Simulation summary

InGaZnO4 in the amorphous phase, O atom (bonded to 3 Ga; 2.60 Å from the defect) at interstitial H (charge -1; as H on metal; nearest metals Ga at 1.7 Å, Zn at 1.8 Å, Ga at 2.9 Å, Zn at 2.9 Å and Ga at 3.2 Å) by r2SCAN (remark: not checked against measurements; a learned potential made the glass; usually not the lowest form at this charge; without the cell's charged background, about 0.2 eV higher per unit of positive charge; with the core hole its sign may differ) -> initial-state O 1s binding-energy shift (relative to its element's mean in the defect-free film) 0.47 eV, initial-state O 1s binding-energy shift (relative to the same atom without the defect) -0.03 eV
amorphous In-Ga-Zn oxide (In:Ga:Zn = 1:3:6), O atom (bonded to 3 In and 1 Ga; to 2 In and 1 Ga without the defect; 3.18 Å from the defect) at an O vacancy holding two H (charge 0; as two H on metals; the missing O was bonded to 1 In, 1 Ga and 2 Zn; nearest metals Ga at 1.8 Å, Zn at 1.8 Å, Zn at 2.5 Å, In at 2.9 Å and Zn at 3.5 Å) by r2SCAN (remark: not checked against measurements; a learned potential made the glass; includes a lasting rearrangement of the glass; with the core hole its sign may differ) -> initial-state O 1s binding-energy shift (relative to its element's mean in the defect-free film) 0.19 eV, initial-state O 1s binding-energy shift (relative to the same atom without the defect) 0.44 eV
In-Ga-Zn oxide (amorphous, 5:1:3 metal atomic ratio), O atom (neighbours Ga at 1.81 Å (which has 4 O), Zn at 1.92 Å (4 O), In at 2.11 Å (5 O); 2.8 Å from the defect) at an O vacancy (charge 0; the missing O was bonded to 2 In, 1 Ga and 1 Zn; nearest metals Ga at 1.8 Å, In at 2.1 Å, In at 2.1 Å, Zn at 2.5 Å and Ga at 3.5 Å) by r2SCAN (remark: not checked against measurements; a learned potential made the glass; with the core hole its sign may differ) -> initial-state O 1s binding-energy shift (relative to its element's mean in the defect-free film) 0.17 eV, initial-state O 1s binding-energy shift (relative to the same atom without the defect) -0.45 eV
In-Ga-Zn oxide (amorphous, 1:3:2 metal atomic ratio), O atom (bonded to 2 In and 1 Zn; 2.98 Å from the defect) at an O vacancy (charge +2; the missing O was bonded to 2 Ga and 1 Zn; nearest metals Ga at 2.3 Å, Zn at 2.7 Å, Ga at 3.2 Å, Ga at 3.4 Å and Zn at 3.5 Å) by r2SCAN (remark: not checked against measurements; a learned potential made the glass; without the cell's charged background, about 0.2 eV higher per unit of positive charge; with the core hole its sign may differ) -> initial-state O 1s binding-energy shift (relative to its element's mean in the defect-free film) -0.46 eV, initial-state O 1s binding-energy shift (relative to the same atom without the defect) 0.30 eV